Within r²SCAN, TiMo₅Ge₂ (space group P4̄m2) is found to have a NN Ti–Mo separation of 2.44 Å, a first-neighbor distance r(Mo–Mo) of 2.47 Å and a NN Mo–Ge separation of 2.73 Å.
Within r²SCAN, PdAgZn₄ (space group Cmmm) is found to have a first-neighbor distance r(Zn–Zn) of 2.61 Å, a NN Ag–Zn separation of 2.66 Å and a NN Pd–Zn separation of 2.66 Å.
Rb₄ClF₃ (space group Cmmm) was studied in r2SCAN+rVV10, where its NN Rb–F separation equals 2.76 Å and its NN Rb–Cl separation equals 3.09 Å.
Within r²SCAN, Na₂Cu₂TiSe₄ (space group C2/m) is found to have a NN Cu–Se separation of 2.39 Å, a NN Ti–Se separation of 2.62 Å and a NN Na–Se separation of 2.98 Å.